Simulation summary

Cu (111), bare, bis(cyclopentadienyl)dimethylhafnium adsorbed on a full inhibitor layer of aniline (bound by aniline → C6H6N* + ½ H2; 5.4 per nm²), less one molecule per cell,, in-plane cell area 1.48 nm² / transition-state theory on optB88-vdW//r2SCAN+rVV10 (remark: not checked against measurements; with estimated vibrations) / log10(k_des/s⁻¹) for molecular desorption at 150 °C: 10.2 / log10(k_des/s⁻¹) for molecular desorption at 250 °C: 11.6 / log10(k_des/s⁻¹) for molecular desorption at 350 °C: 12.6
amorphous WO3 with 4.1 × 10¹⁴ OH/cm² (model of W native oxide), reaction Ru(tmm)(CO)3 → Ru(tmm)(CO)2* + CO (Ru(tmm)(CO)3 = tricarbonyl(trimethylenemethane)ruthenium) at a full inhibitor layer of 3-hexyne (bound by hexyne + H* → C6H11*; 2.7 per nm²), in-plane cell area 1.46 nm² / r2SCAN+rVV10 (remark: not checked against measurements; from a constrained structure, not a true saddle; one patch of a glass that a learned potential made) / ΔE‡ relative to the separated reactants: 1.52 eV / E_TS − E_IS, with the adsorbed state as initial state (IS): 2.22 eV / TS energy on the inhibited surface relative to that on the uninhibited surface, each at its best site: 0.59 eV
amorphous Al2O3 film surface with an areal OH density of 7.2/nm², reaction O-H* + MoO2(acac)2 → O-MoO2(acac)* + Hacac (MoO2(acac)2 = bis(acetylacetonato)dioxomolybdenum) at a full inhibitor layer of acetic acid (bound by AcOH + OH* → C2H3O2* + H2O; 5.4 per nm²), less one molecule per cell,, cell footprint 1.11 nm², gas pressure set to 10 Pa / transition-state theory on r2SCAN+rVV10 (remark: not checked against measurements; one patch of a glass that a learned potential made; the inhibitors move aside, over an unknown barrier; the reference layer relaxed to a lower form; the slab has a lower form; with estimated vibrations) / log10 of the site-normalized net reaction rate in s⁻¹ at 150 °C, with competing channels neglected: -21.0 / log10 of the site-normalized net reaction rate in s⁻¹ at 250 °C, with competing channels neglected: -17.8 / log10 of the site-normalized net reaction rate in s⁻¹ at 350 °C, with competing channels neglected: -15.7
amorphous SiO2 film surface with an areal OH density of 4.1/nm², reaction [C2H3O2]* + Ru(cymene)(chd) → [C2H3O2]Ru(cymene)* + chd (Ru(cymene)(chd) = (1,3-cyclohexadiene)(p-cymene)ruthenium) at a full inhibitor layer of acetic acid (bound by AcOH + OH* → C2H3O2* + H2O; 3.4 per nm²), cell footprint 1.45 nm², gas pressure set to 10 Pa / transition-state theory on optB88-vdW//r2SCAN+rVV10 (remark: not checked against measurements; from a constrained structure, not a true saddle; one patch of a glass that a learned potential made; the products lie above the transition state; the slab has a lower form; with estimated vibrations) / log10 of the reactive sticking probability at 250 °C: -24.3
TiN(100) (clean surface), reaction Ru(EtCp)2 → C14H17Ru* + H* (by C-H scission, on the surface's metal atoms; Ru(EtCp)2 = bis(ethylcyclopentadienyl)ruthenium) at a full inhibitor layer of diethyl sulfide (bound by Et2S → C2H5S* + C2H5*; 2.2 per nm²), less one molecule per cell,, cell footprint 1.78 nm², gas pressure set to 10 Pa / transition-state theory on optB88-vdW//r2SCAN+rVV10 (remark: not checked against measurements; assumes that the H is carried off; no saddle was found; other bonds change too; the inhibitors move aside, over an unknown barrier; the products lie above the transition state; with estimated vibrations) / log10 of the site-normalized net reaction rate in s⁻¹ at 150 °C, with competing channels neglected: -0.1 / log10 of the site-normalized net reaction rate in s⁻¹ at 250 °C, with competing channels neglected: 0.3 / log10 of the site-normalized net reaction rate in s⁻¹ at 350 °C, with competing channels neglected: 0.1
Mo(110) with a (2×1) array of threefold-coordinated O adatoms at a coverage of 0.5 ML, MoCl5 adsorbed on a full inhibitor layer of butanethiol (bound by BuSH → C4H9S* + ½ H2; 5.0 per nm²), less one molecule per cell,, cell footprint 1.82 nm², gas pressure set to 10 Pa / transition-state theory on optB88-vdW//r2SCAN+rVV10 (remark: not checked against measurements; each molecule is taken to wait as the bound ion; the adsorbed precursor is ionized, so this holds only at about one per cell; the reference layer relaxed to a lower form; with estimated vibrations) / lg θ_eq for molecular adsorption at 400 °C, with no reactions considered: -2.3
amorphous HfO2 with a surface F density of 6.7 nm⁻², bis(ethylcyclopentadienyl)ruthenium adsorbed on a full inhibitor layer of aniline (bound by aniline → aniline*; 3.3 per nm²), cell footprint 1.19 nm², gas pressure set to 10 Pa / transition-state theory on optB88-vdW//r2SCAN+rVV10 (remark: not checked against measurements; one patch of a glass that a learned potential made; the slab has a lower form; with estimated vibrations) / lg θ_eq for molecular adsorption at 250 °C, with no reactions considered: -4.8
W (110), bare, MoCl5 adsorbed on a full inhibitor layer of phenol (bound by phenol → C6H5O* + ½ H2; 2.7 per nm²), in-plane cell area 1.48 nm² / transition-state theory on r2SCAN+rVV10 (remark: not checked against measurements; with estimated vibrations) / Arrhenius activation energy of molecular desorption at 400 °C: 2.07 eV / log10 of the prefactor of molecular desorption in s⁻¹ at 400 °C: 18.7 / log10(k_des/s⁻¹) for molecular desorption at 250 °C: -1.3 / log10(k_des/s⁻¹) for molecular desorption at 400 °C: 3.2 / log10(k_des/s⁻¹) for molecular desorption at 550 °C: 6.0
bare Ru(0001), reaction Ru(tmm)(CO)3 → C7H5O3Ru* + H* (by C-H scission; Ru(tmm)(CO)3 = tricarbonyl(trimethylenemethane)ruthenium) at a full inhibitor layer of butylsilane (bound by SiH3(nBu) → SiC4H10* + H2; 6.3 per nm²), 1.57 nm² cell / r2SCAN+rVV10 (remark: not checked against measurements; a surface atom is drawn up, over an unknown barrier; from a constrained structure, not a true saddle; the reference layer relaxed to a lower form) / ΔE‡ relative to the separated reactants: 8.16 eV / E_TS − E_IS, with the adsorbed state as initial state (IS): 8.55 eV / TS energy on the inhibited surface relative to that on the uninhibited surface, each at its best site: 11.79 eV
amorphous Si3N4 with 4.3 NH2 and 4.3 NH per nm², carrying the product of N-H* + MoCp2H2 → N-MoH2(C5H5)* + CpH, reaction MoH2(C5H5)* + H2 → MoH3* + CpH, cell footprint 1.16 nm², gas pressure set to 10 Pa / transition-state theory on optB88-vdW//r2SCAN+rVV10 (remark: not checked against measurements; a lower path may exist; includes a rearrangement of the surface; its edge-sharing tetrahedra may be unusually reactive; one patch of a glass that a learned potential made; the product can fall back, so it assumes a further step that takes 1 s; the slab has a lower form; with estimated vibrations) / log10 of the site-normalized net reaction rate in s⁻¹ at 150 °C, with competing channels neglected: -17.1 / log10 of the site-normalized net reaction rate in s⁻¹ at 250 °C, with competing channels neglected: -16.1 / log10 of the site-normalized net reaction rate in s⁻¹ at 350 °C, with competing channels neglected: -14.1 / log10 of the site-normalized net reaction rate in s⁻¹ at 450 °C, with competing channels neglected: -11.3
bare cubic TaN(100), distorted, pyridine adsorbed, in-plane cell area 1.54 nm² / r2SCAN+rVV10 (remark: not checked against measurements; a structure isn't fully relaxed; the ideal slab's distortion is peculiar to this cell) / ΔE_ads for the molecularly adsorbed state (negative = stable): -2.55 eV
disordered RuO2 on Ru(0001) with an OH density of 3.8 nm⁻² (ruthenium native-oxide model), reaction Ru(EtCp)2 → C14H17Ru* + H* (by C-H scission; Ru(EtCp)2 = bis(ethylcyclopentadienyl)ruthenium) at a full inhibitor layer of butylphosphonic acid (bound by BuPO3H2 + OH* → PC4H10O3* + H2O; 3.8 per nm²), less one molecule per cell,, cell footprint 1.57 nm², gas pressure set to 10 Pa / transition-state theory on r2SCAN+rVV10 (remark: not checked against measurements; a higher saddle may lie on the way; an unconfirmed saddle; its electronic state is in doubt; one patch of a glass that a learned potential made; the product can fall back, so it assumes a further step that takes 1 s; the reference layer relaxed to a lower form; with estimated vibrations) / log10 of the site-normalized net reaction rate in s⁻¹ at 150 °C, with competing channels neglected: -24.0 / log10 of the site-normalized net reaction rate in s⁻¹ at 250 °C, with competing channels neglected: -22.2 / log10 of the site-normalized net reaction rate in s⁻¹ at 350 °C, with competing channels neglected: -20.9